DFT results

* amorphous B40Mo31W19Si10: r2SCAN (remark: a learned potential made the glass; this method failed its lab check) thermal conductivity κ at 600 K 9.00 W/m·K
* amorphous Zr0.56Ir0.14Si0.05B0.25: r2SCAN (remark: a learned potential made the glass; this method failed its lab check) thermal conductivity κ at 600 K 7.63 W/m·K
* amorphous W0.79N0.21: r2SCAN (remark: a learned potential made the glass; some cells are partly ordered; this method failed its lab check) thermal conductivity κ at 100 K 1.88 W/m·K, thermal conductivity κ at 150 K 2.66 W/m·K, thermal conductivity κ at 200 K 3.40 W/m·K, thermal conductivity κ at 250 K 4.13 W/m·K, thermal conductivity κ at 400 K 6.30 W/m·K, thermal conductivity κ at 500 K 7.76 W/m·K
* amorphous Ni–Mo–B (50 at.% Ni, 10 at.% Mo and 40 at.% B): r2SCAN (remark: a learned potential made the glass; this method failed its lab check) thermal conductivity κ at 600 K 9.16 W/m·K
* amorphous W0.76Zn0.24: r2SCAN (remark: a learned potential made the glass; some cells are partly ordered; this method failed its lab check) thermal conductivity κ at 100 K 1.93 W/m·K, thermal conductivity κ at 150 K 2.71 W/m·K, thermal conductivity κ at 200 K 3.45 W/m·K, thermal conductivity κ at 250 K 4.18 W/m·K, thermal conductivity κ at 400 K 6.37 W/m·K, thermal conductivity κ at 500 K 7.86 W/m·K
* amorphous Ni50Ti28B22: r2SCAN (remark: a learned potential made the glass; this method failed its lab check) thermal conductivity κ at 100 K 1.70 W/m·K, thermal conductivity κ at 150 K 2.41 W/m·K, thermal conductivity κ at 200 K 3.06 W/m·K, thermal conductivity κ at 250 K 3.68 W/m·K, thermal conductivity κ at 400 K 5.51 W/m·K, thermal conductivity κ at 500 K 6.73 W/m·K
* amorphous Zr0.61Y0.39: r2SCAN (remark: a learned potential made the glass; some cells are partly ordered; this method failed its lab check) thermal conductivity κ at 600 K 8.35 W/m·K
* amorphous Ti0.37Zr0.27Si0.16B0.2: r2SCAN (remark: a learned potential made the glass; this method failed its lab check) thermal conductivity κ at 100 K 1.58 W/m·K, thermal conductivity κ at 150 K 2.23 W/m·K, thermal conductivity κ at 200 K 2.84 W/m·K, thermal conductivity κ at 250 K 3.43 W/m·K, thermal conductivity κ at 400 K 5.18 W/m·K, thermal conductivity κ at 500 K 6.38 W/m·K
* amorphous Mo0.72Ti0.16Ta0.12: r2SCAN (remark: a learned potential made the glass; some cells are partly ordered; this method failed its lab check) thermal conductivity κ at 100 K 2.62 W/m·K, thermal conductivity κ at 150 K 3.75 W/m·K, thermal conductivity κ at 200 K 4.83 W/m·K, thermal conductivity κ at 250 K 5.88 W/m·K, thermal conductivity κ at 400 K 9.03 W/m·K, thermal conductivity κ at 500 K 11.1 W/m·K
* amorphous Mo0.58Cu0.23Zr0.19: r2SCAN (remark: a learned potential made the glass; this method failed its lab check) thermal conductivity κ at 100 K 2.41 W/m·K, thermal conductivity κ at 150 K 3.43 W/m·K, thermal conductivity κ at 200 K 4.40 W/m·K, thermal conductivity κ at 250 K 5.36 W/m·K, thermal conductivity κ at 400 K 8.22 W/m·K, thermal conductivity κ at 500 K 10.2 W/m·K
* amorphous Mg0.56Cu0.23P0.21: r2SCAN (remark: a learned potential made the glass; the alloy has partly unmixed; this method failed its lab check) thermal conductivity κ at 100 K 1.06 W/m·K, thermal conductivity κ at 150 K 1.47 W/m·K, thermal conductivity κ at 200 K 1.83 W/m·K, thermal conductivity κ at 250 K 2.15 W/m·K, thermal conductivity κ at 400 K 3.10 W/m·K, thermal conductivity κ at 500 K 3.74 W/m·K
* amorphous Ni0.48B0.29P0.23: r2SCAN (remark: a learned potential made the glass; this method failed its lab check) thermal conductivity κ at 100 K 1.59 W/m·K, thermal conductivity κ at 150 K 2.28 W/m·K, thermal conductivity κ at 200 K 2.94 W/m·K, thermal conductivity κ at 250 K 3.57 W/m·K, thermal conductivity κ at 400 K 5.41 W/m·K, thermal conductivity κ at 500 K 6.63 W/m·K
* amorphous W63B37: r2SCAN (remark: a learned potential made the glass; this method failed its lab check) thermal conductivity κ at 100 K 1.87 W/m·K, thermal conductivity κ at 150 K 2.67 W/m·K, thermal conductivity κ at 200 K 3.46 W/m·K, thermal conductivity κ at 250 K 4.23 W/m·K, thermal conductivity κ at 400 K 6.56 W/m·K, thermal conductivity κ at 500 K 8.15 W/m·K
* amorphous Ni55N31Si14: r2SCAN (remark: a learned potential made the glass; this method failed its lab check) thermal conductivity κ at 600 K 6.39 W/m·K
* amorphous Mo0.56Ni0.32Nb0.12: r2SCAN (remark: a learned potential made the glass; this method failed its lab check) thermal conductivity κ at 600 K 13.9 W/m·K
* amorphous Zr0.62Ti0.12Si0.26: r2SCAN (remark: a learned potential made the glass; this method failed its lab check) thermal conductivity κ at 100 K 1.72 W/m·K, thermal conductivity κ at 150 K 2.42 W/m·K, thermal conductivity κ at 200 K 3.10 W/m·K, thermal conductivity κ at 250 K 3.78 W/m·K, thermal conductivity κ at 400 K 5.78 W/m·K, thermal conductivity κ at 500 K 7.12 W/m·K